Relaxed structures from a DFT study of S on Sb's site at the Al core of the 30° Shockley partial in AlSb (F-43m)

They can include metastable forms and reference structures, such as a clean host or a free molecule. Learned potentials proposed many of the starting structures, and made any amorphous part.

The defect in the dipole's cell (Al288SSb287, charge +1), relaxed in r2SCAN:
576
Lattice="23.3494 -21.4254 1.0394 22.1577 21.4254 -0.9375 0 0 17.4789" pbc="T T T"
Sb 13.612 10.257 -0.399
Al 16.153 11.138 -0.261
Al 31.295 11.134 -0.333
Sb 18.728 6.689 -0.212
Sb 26.307 6.669 -0.182
Al 21.259 7.564 -0.178
Al 28.821 7.555 -0.243
Sb 21.231 10.238 -0.19
Sb 28.79 10.226 -0.244
Al 23.756 11.122 -0.187
Sb 16.187 13.826 -0.23
Al 18.734 14.691 -0.153
Al 26.277 14.687 -0.18
Al 18.799 4.016 -0.14
Al 26.38 3.998 -0.124
Sb 23.758 13.797 -0.146
Sb 18.806 17.366 -0.058
Sb 26.302 17.363 -0.095
Al 24.002 0.435 0.038
Al 16.573 0.458 0.047
Al 21.344 18.277 -0.034
Sb 14.118 -0.488 0.137
Al 14.143 -3.171 0.3
Al 29.268 -3.115 0.252
Sb 31.938 -7.523 0.422
Sb 34.506 -3.819 0.425
Al 11.687 -6.871 0.499
Al 34.477 -6.563 0.527
Sb 11.713 -4.241 0.508
Sb 9.138 -7.636 0.641
Al 6.647 -3.153 0.772
Al 37.062 -2.925 0.941
Sb 6.696 -0.459 0.933
Al 4.248 0.487 1.047
Sb 44.911 -0.468 1.17
Al 42.424 0.452 1.231
Sb 4.609 3.144 1.322
S 37.318 -0.406 1.424
Al 7.178 4.015 1.396
Sb 7.239 6.696 1.496
Al 37.577 4.114 1.614
Sb 37.62 6.761 1.653
Al 9.791 7.555 1.701
Sb 12.439 3.075 1.826
Sb 35.103 3.211 1.762
Al 32.584 7.614 1.798
Sb 32.569 10.273 1.828
Al 12.346 11.181 1.759
Sb 14.909 6.687 1.868
Sb 30.091 6.68 1.933
Sb 17.428 10.255 1.936
Al 27.531 11.113 1.95
Sb 10.436 -0.671 1.997
Al 14.967 4.008 1.952
Al 30.149 4.007 1.995
Sb 22.524 6.673 2.016
Al 17.445 7.575 1.96
Al 25.045 7.557 2.004
Sb 25.013 10.23 1.995
Al 19.965 11.128 1.993
Sb 19.983 13.805 2.036
Sb 27.522 13.784 1.987
Sb 32.822 -0.448 2.085
Sb 20.073 3.117 2.068
Sb 27.648 3.108 2.064
Al 22.596 4 2.079
Al 22.511 14.695 2.051
Sb 22.565 17.372 2.147
Al 25.089 18.281 2.119
Sb 25.305 -0.458 2.218
Al 20.238 0.449 2.244
Al 27.814 0.438 2.177
Sb 17.731 -0.449 2.293
Al 12.82 0.448 2.253
Sb 20.411 -18.3 2.398
Al 22.931 -17.385 2.36
Sb 22.993 -14.713 2.442
Al 22.992 -6.687 2.45
Sb 22.93 -4.014 2.376
Al 17.878 -3.122 2.405
Al 25.451 -3.128 2.381
Al 17.978 -13.803 2.504
Al 25.522 -13.82 2.453
Sb 17.979 -11.135 2.533
Sb 25.549 -11.143 2.483
Al 28.082 -10.255 2.531
Al 20.495 -10.248 2.484
Sb 20.472 -7.576 2.466
Sb 28.079 -7.577 2.5
Sb 15.378 -4.033 2.5
Sb 30.57 -4.004 2.478
Al 33.093 -3.074 2.548
Al 15.422 -6.709 2.55
Al 30.612 -6.682 2.582
Al 10.402 -3.286 2.62
Al 35.147 0.697 2.623
Sb 33.168 -11.169 2.69
Al 12.936 -10.293 2.674
Sb 12.923 -7.63 2.71
Sb 35.716 -7.538 2.741
Al 7.876 -6.76 2.841
Sb 7.887 -4.095 2.906
Al 38.252 -6.662 2.957
Al 8.161 0.457 3.003
Sb 38.327 -3.952 3.076
Al 40.91 -3.142 3.169
Sb 3.079 -0.462 3.241
Al 0.589 0.46 3.306
Sb 41.111 -0.469 3.359
Al 38.607 0.382 3.435
Sb 8.5 3.084 3.564
Sb 38.783 3.077 3.723
Al 11.078 3.915 3.944
Sb 11.074 6.621 3.916
Al 36.365 7.608 3.864
Al 33.873 4.139 3.969
Sb 33.837 6.783 3.974
Al 13.608 7.56 4.028
Sb 13.61 10.26 3.971
Al 31.31 11.133 4.034
Al 28.829 7.568 4.124
Sb 28.797 10.238 4.124
Al 16.144 11.162 4.1
Sb 16.161 13.858 4.126
Sb 16.253 3.116 4.178
Sb 31.422 3.107 4.161
Al 18.788 4.006 4.234
Al 26.382 3.999 4.243
Sb 18.72 6.682 4.16
Sb 26.317 6.672 4.185
Al 21.253 7.561 4.194
Sb 21.23 10.238 4.18
Al 23.756 11.125 4.184
Sb 23.768 13.803 4.224
Al 18.713 14.703 4.217
Al 26.29 14.696 4.189
Al 31.56 0.419 4.302
Sb 23.872 3.109 4.272
Sb 18.775 17.38 4.325
Sb 26.343 17.376 4.273
Al 21.311 18.284 4.34
Sb 21.537 -0.452 4.417
Sb 29.055 -0.459 4.391
Al 24.042 0.439 4.394
Al 16.407 0.451 4.445
Sb 24.165 -18.289 4.541
Al 19.142 -17.415 4.59
Al 26.703 -17.384 4.555
Sb 26.78 -14.708 4.642
Al 21.728 -13.828 4.635
Sb 24.261 -7.58 4.643
Sb 19.151 -4.019 4.585
Sb 26.735 -4.021 4.588
Al 21.661 -3.124 4.552
Al 29.261 -3.121 4.63
Sb 13.878 -0.47 4.564
Sb 19.206 -14.733 4.671
Al 29.32 -13.823 4.711
Sb 21.749 -11.15 4.666
Sb 29.359 -11.14 4.73
Al 16.721 -10.258 4.73
Al 24.275 -10.257 4.664
Sb 16.699 -7.589 4.719
Al 19.21 -6.692 4.653
Al 26.791 -6.695 4.671
Al 14.1 -3.141 4.674
Sb 14.214 -11.164 4.828
Sb 31.915 -7.557 4.793
Sb 34.481 -3.916 4.79
Al 31.899 -10.253 4.851
Al 11.628 -6.7 4.878
Al 34.448 -6.621 4.898
Sb 11.592 -4.002 4.893
Sb 9.132 -7.624 5.01
Al 6.711 -3.158 5.138
Sb 6.971 -0.474 5.244
Al 37.054 -3.118 5.286
Al 35.157 0.686 5.252
Al 4.442 0.455 5.38
Sb 44.786 -0.456 5.549
Al 42.284 0.46 5.63
Sb 37.466 -0.497 5.694
Sb 4.637 3.127 5.683
Al 7.194 4.003 5.747
Al 37.602 4.062 5.949
Sb 7.247 6.686 5.854
Sb 37.632 6.725 6.018
Sb 35.114 3.213 6.109
Al 9.794 7.548 6.066
Al 12.341 11.173 6.133
Sb 12.397 3.05 6.22
Sb 14.896 6.671 6.242
Al 32.586 7.607 6.19
Sb 32.571 10.268 6.205
Al 14.943 3.985 6.331
Al 30.146 4.008 6.332
Sb 30.089 6.681 6.299
Al 17.433 7.572 6.325
Sb 17.418 10.256 6.296
Al 27.529 11.109 6.32
Sb 20.079 3.119 6.434
Sb 27.645 3.106 6.431
Al 22.6 4 6.447
Sb 22.526 6.673 6.383
Al 25.047 7.556 6.37
Sb 25.011 10.228 6.364
Al 19.958 11.128 6.359
Sb 19.977 13.806 6.396
Sb 27.516 13.779 6.363
Al 22.507 14.699 6.413
Sb 32.976 -0.402 6.454
Sb 22.566 17.377 6.503
Al 25.09 18.288 6.472
Sb 17.76 -0.455 6.594
Sb 25.286 -0.461 6.602
Al 20.259 0.449 6.575
Al 27.79 0.435 6.566
Al 22.904 -17.388 6.732
Sb 20.373 -18.294 6.771
Sb 22.983 -14.714 6.814
Al 25.512 -13.815 6.825
Sb 20.47 -7.576 6.842
Al 22.99 -6.689 6.823
Sb 15.381 -4.04 6.84
Sb 22.927 -4.016 6.751
Sb 30.59 -3.99 6.846
Al 17.88 -3.127 6.759
Al 25.448 -3.13 6.753
Al 12.664 0.43 6.806
Al 17.979 -13.808 6.872
Sb 17.979 -11.138 6.907
Sb 25.546 -11.138 6.853
Al 28.081 -10.252 6.904
Al 20.495 -10.249 6.857
Sb 28.082 -7.572 6.871
Al 15.427 -6.714 6.905
Al 33.121 -3.05 6.898
Al 12.936 -10.297 7.011
Sb 12.926 -7.636 7.005
Al 30.617 -6.674 6.952
Sb 33.165 -11.18 7.059
Sb 35.71 -7.554 7.12
Al 7.87 -6.77 7.219
Al 10.375 -3.283 7.196
Sb 7.865 -4.109 7.313
Al 38.255 -6.698 7.368
Sb 38.305 -4.017 7.489
Sb 3.103 -0.451 7.528
Al 40.867 -3.138 7.561
Al 0.6 0.461 7.614
Al 7.998 0.484 7.56
Sb 10.367 -0.664 7.811
Sb 41.066 -0.463 7.83
Al 38.575 0.475 7.978
Sb 8.46 3.113 7.957
Sb 38.783 3.146 8.136
Al 36.367 7.604 8.224
Al 11.053 3.927 8.327
Al 33.865 4.041 8.334
Sb 11.063 6.627 8.291
Sb 33.859 6.712 8.341
Sb 13.609 10.253 8.343
Al 13.602 7.558 8.401
Al 31.298 11.129 8.4
Sb 16.274 3.118 8.545
Sb 31.388 3.131 8.523
Sb 18.724 6.696 8.526
Al 28.824 7.553 8.494
Sb 21.226 10.241 8.548
Sb 28.791 10.224 8.493
Al 16.151 11.136 8.48
Sb 16.18 13.818 8.513
Al 31.616 0.473 8.604
Sb 23.87 3.105 8.642
Al 18.797 4.02 8.598
Al 26.383 3.995 8.613
Sb 26.31 6.667 8.555
Al 21.257 7.567 8.561
Al 23.753 11.125 8.552
Sb 23.753 13.801 8.593
Al 18.721 14.697 8.587
Al 26.272 14.689 8.559
Sb 26.298 17.365 8.644
Sb 29.108 -0.452 8.735
Sb 18.789 17.374 8.685
Al 21.328 18.283 8.708
Sb 21.493 -0.451 8.794
Al 24.006 0.434 8.77
Al 16.572 0.459 8.787
Sb 24.165 -18.29 8.9
Al 26.706 -17.389 8.91
Al 21.648 -3.123 8.922
Sb 14.117 -0.488 8.876
Al 19.142 -17.389 8.98
Sb 19.213 -14.714 9.048
Sb 26.781 -14.713 9.002
Al 21.732 -13.819 9.009
Sb 21.755 -11.144 9.037
Al 24.279 -10.252 9.036
Sb 24.266 -7.577 9.013
Al 19.197 -6.69 9.025
Al 26.794 -6.69 9.04
Sb 19.134 -4.015 8.957
Sb 26.742 -4.015 8.955
Al 14.143 -3.171 9.04
Al 29.269 -3.118 8.993
Al 29.324 -13.836 9.073
Sb 29.358 -11.15 9.097
Al 16.709 -10.259 9.1
Sb 16.683 -7.586 9.092
Sb 14.195 -11.15 9.194
Al 31.896 -10.257 9.219
Sb 31.91 -7.561 9.164
Al 11.688 -6.873 9.24
Sb 11.714 -4.242 9.249
Sb 34.463 -3.91 9.163
Al 34.44 -6.615 9.268
Sb 9.139 -7.64 9.377
Al 6.644 -3.152 9.512
Al 37.02 -3.068 9.668
Sb 6.686 -0.458 9.672
Al 4.234 0.485 9.785
Sb 44.888 -0.461 9.915
Al 42.393 0.453 9.989
Sb 37.21 -0.411 10.133
Sb 4.602 3.142 10.062
Al 7.172 4.012 10.136
Sb 7.235 6.692 10.236
Al 37.573 4.074 10.359
Sb 37.623 6.734 10.396
Al 9.787 7.549 10.443
Sb 35.069 3.247 10.538
Al 32.588 7.613 10.531
Al 12.341 11.174 10.503
Sb 12.439 3.075 10.567
Sb 14.908 6.688 10.61
Sb 32.571 10.272 10.563
Sb 10.433 -0.671 10.736
Al 14.966 4.009 10.693
Al 30.151 4.005 10.732
Sb 30.094 6.678 10.67
Al 17.444 7.578 10.702
Al 25.047 7.556 10.741
Sb 25.013 10.229 10.731
Sb 17.425 10.258 10.682
Al 19.962 11.13 10.733
Al 27.531 11.112 10.686
Sb 27.522 13.784 10.723
Sb 20.074 3.118 10.805
Sb 27.649 3.106 10.801
Al 22.597 3.999 10.816
Sb 22.525 6.672 10.752
Sb 19.978 13.808 10.774
Al 22.507 14.699 10.791
Sb 32.746 -0.451 10.85
Al 27.811 0.436 10.908
Sb 22.56 17.376 10.884
Al 25.084 18.282 10.858
Sb 25.303 -0.459 10.952
Sb 17.733 -0.449 11.03
Al 12.818 0.448 10.993
Al 20.241 0.449 10.98
Sb 20.394 -18.295 11.141
Al 22.916 -17.389 11.102
Sb 22.93 -4.014 11.115
Al 17.879 -3.123 11.143
Al 25.451 -3.129 11.12
Sb 22.99 -14.715 11.183
Al 17.973 -13.806 11.247
Al 25.519 -13.823 11.193
Sb 25.546 -11.146 11.223
Al 20.495 -10.249 11.225
Sb 20.472 -7.576 11.206
Sb 28.071 -7.582 11.241
Al 22.992 -6.688 11.189
Sb 15.379 -4.034 11.239
Sb 30.562 -4.011 11.221
Sb 17.978 -11.137 11.274
Al 28.078 -10.26 11.271
Al 15.423 -6.71 11.29
Al 30.603 -6.688 11.322
Al 33.084 -3.073 11.273
Sb 33.164 -11.178 11.431
Al 12.941 -10.301 11.414
Sb 12.925 -7.636 11.45
Al 10.4 -3.286 11.359
Al 35.061 0.713 11.357
Sb 35.714 -7.552 11.485
Al 7.876 -6.763 11.577
Sb 7.887 -4.097 11.643
Al 38.26 -6.696 11.729
Al 8.157 0.458 11.739
Sb 38.32 -4.015 11.832
Al 40.885 -3.146 11.918
Sb 3.068 -0.46 11.984
Al 0.573 0.459 12.053
Sb 41.134 -0.477 12.156
Al 38.644 0.401 12.309
Sb 8.499 3.084 12.303
Sb 38.795 3.098 12.501
Al 36.371 7.594 12.607
Al 11.077 3.914 12.684
Al 33.856 4.185 12.721
Sb 11.074 6.62 12.658
Sb 33.828 6.819 12.726
Sb 13.61 10.259 12.715
Al 13.608 7.56 12.771
Al 31.311 11.131 12.771
Sb 16.254 3.115 12.917
Sb 31.417 3.112 12.904
Sb 18.722 6.68 12.899
Sb 26.318 6.671 12.923
Al 21.254 7.56 12.932
Al 28.832 7.566 12.86
Sb 21.231 10.236 12.917
Sb 28.798 10.237 12.861
Al 23.758 11.124 12.921
Al 16.147 11.153 12.858
Sb 16.168 13.846 12.897
Al 26.291 14.695 12.927
Al 31.503 0.42 13.045
Sb 23.873 3.109 13.01
Al 18.79 4.004 12.973
Al 26.384 3.998 12.981
Sb 23.769 13.802 12.96
Al 18.717 14.698 12.963
Sb 26.344 17.375 13.009
Sb 29.012 -0.46 13.141
Al 24.044 0.439 13.133
Sb 18.779 17.374 13.061
Al 21.314 18.282 13.084
Sb 21.539 -0.452 13.155
Al 16.408 0.45 13.183
Sb 24.157 -18.29 13.283
Al 19.14 -17.399 13.343
Al 26.697 -17.385 13.296
Sb 19.151 -4.02 13.325
Sb 26.731 -4.023 13.329
Al 21.661 -3.124 13.291
Sb 13.879 -0.47 13.302
Sb 19.213 -14.722 13.416
Sb 26.778 -14.709 13.383
Al 21.731 -13.823 13.376
Sb 21.75 -11.146 13.407
Al 24.275 -10.255 13.405
Sb 24.259 -7.58 13.384
Al 19.21 -6.692 13.393
Al 26.788 -6.696 13.412
Al 14.1 -3.141 13.413
Al 29.255 -3.12 13.369
Al 29.319 -13.823 13.451
Sb 29.358 -11.139 13.47
Al 16.721 -10.259 13.471
Sb 16.699 -7.589 13.46
Sb 31.915 -7.554 13.532
Sb 34.477 -3.902 13.525
Sb 14.219 -11.174 13.57
Al 31.898 -10.25 13.59
Al 11.628 -6.701 13.614
Al 34.447 -6.608 13.631
Sb 11.592 -4.003 13.63
Sb 9.132 -7.625 13.748
Al 6.712 -3.159 13.875
Al 37.049 -3.089 14.014
Sb 6.974 -0.475 13.981
Al 35.095 0.724 13.974
Al 4.446 0.456 14.116
Sb 44.796 -0.459 14.319
Al 42.293 0.454 14.394
Sb 4.639 3.129 14.42
Al 7.197 4.007 14.485
Sb 37.383 -0.47 14.555
Sb 7.25 6.691 14.593
Al 37.597 4.052 14.712
Sb 37.634 6.717 14.775
Al 9.796 7.556 14.806
Sb 35.098 3.24 14.85
Al 32.579 7.622 14.942
Al 12.345 11.188 14.874
Sb 12.398 3.049 14.958
Sb 14.897 6.668 14.982
Sb 30.086 6.684 15.042
Sb 17.425 10.246 15.044
Sb 32.567 10.28 14.951
Al 14.944 3.983 15.07
Al 30.141 4.011 15.071
Sb 22.528 6.672 15.122
Al 17.437 7.563 15.069
Al 25.049 7.555 15.108
Sb 25.013 10.227 15.102
Al 19.964 11.122 15.1
Al 27.531 11.108 15.058
Sb 19.987 13.799 15.136
Sb 27.518 13.778 15.101
Sb 32.937 -0.379 15.19
Sb 20.08 3.117 15.173
Sb 27.641 3.108 15.174
Al 22.602 3.999 15.186
Al 22.515 14.694 15.153
Sb 22.575 17.371 15.24
Al 25.098 18.286 15.211
Sb 17.761 -0.455 15.333
Al 20.261 0.448 15.315
Al 27.775 0.438 15.319
Sb 25.276 -0.461 15.35
Sb 20.373 -18.298 15.518
Al 22.904 -17.389 15.479
Sb 22.925 -4.017 15.492
Al 17.881 -3.127 15.498
Al 25.445 -3.13 15.494
Al 12.665 0.429 15.545
Sb 22.984 -14.714 15.555
Al 17.978 -13.809 15.616
Al 25.513 -13.814 15.566
Sb 17.979 -11.139 15.649
Sb 25.548 -11.137 15.594
Al 20.494 -10.25 15.598
Al 28.083 -10.248 15.644
Sb 20.469 -7.577 15.583
Sb 28.086 -7.568 15.611
Al 15.427 -6.713 15.644
Al 22.989 -6.69 15.563
Sb 15.381 -4.039 15.58
Sb 30.593 -3.982 15.586
Al 33.117 -3.016 15.623
Al 12.935 -10.295 15.746
Sb 12.926 -7.634 15.743
Al 30.621 -6.664 15.69
Sb 33.17 -11.169 15.798
Sb 35.716 -7.532 15.856
Al 10.376 -3.282 15.934
Al 7.871 -6.772 15.957
Al 38.253 -6.665 16.125
Sb 7.866 -4.11 16.051
Sb 38.31 -3.955 16.237
Al 40.89 -3.141 16.299
Sb 3.125 -0.454 16.27
Al 8.002 0.485 16.297
Al 0.629 0.462 16.357
Sb 10.369 -0.664 16.55
Sb 41.032 -0.468 16.603
Sb 8.462 3.115 16.694
Al 38.509 0.4 16.855
Sb 38.754 3.086 16.915
Sb 11.065 6.63 17.029
Al 36.359 7.617 16.96
Al 11.055 3.929 17.065
Al 33.857 4.048 17.064
Sb 33.855 6.719 17.091
Al 13.604 7.56 17.138
Al 31.61 0.479 17.344
Sb 16.275 3.116 17.284
Sb 31.383 3.137 17.267
Sb 23.868 3.106 17.384
Sb 21.49 -0.451 17.537
Sb 29.107 -0.449 17.487
Sb 24.178 -18.288 17.639
Al 26.717 -17.382 17.649
Al 19.127 -17.424 17.728
Sb 26.79 -14.705 17.742
Al 21.723 -13.832 17.748
Sb 19.133 -4.014 17.697
Sb 26.742 -4.015 17.696
Al 21.647 -3.123 17.663
Sb 19.201 -14.74 17.788
Al 29.333 -13.823 17.813
Sb 21.75 -11.153 17.777
Sb 29.372 -11.134 17.837
Al 16.708 -10.256 17.839
Al 24.275 -10.257 17.776
Sb 16.682 -7.584 17.832
Sb 24.265 -7.58 17.753
Al 19.196 -6.689 17.765
Al 26.794 -6.691 17.779
Sb 14.191 -11.14 17.933
Al 31.912 -10.231 17.957
